Calculated properties

At the r2SCAN molecular dynamics level, one impact of a neutral 25 eV Ar atom on α-Al₂O₃(0001) covered by 15.3 bridging OH groups per nm² (incident at 0° to the surface normal, trajectory 1.44 Å from H (height 0.8 Å above the top) and 0.95 Å from a top-level O, 0 K slab) (remark: the total energy wasn't well conserved; one trajectory, not a mean) shows a peak recoil kinetic energy of any single Al atom in the slab of 1.68 eV, a peak recoil kinetic energy of any single O atom in the slab of 4.69 eV and a peak recoil kinetic energy of any single H atom in the slab of 0.67 eV.